{"formula": "an interstitial O2 molecule in amorphous InGaZnO4 of low density (5.53 g/cm³)", "case": "at a site beside a void where it rests at charge 0 as a triplet O2 molecule, with O bonded to no metal, and O bonded to no metal", "xc": "HISS", "remark": "a learned potential made the glass; not checked against measurements, and a related check on crystals missed; one site in one model; includes a lasting rearrangement of the glass", "effective correlation energy U [eV]": -0.01}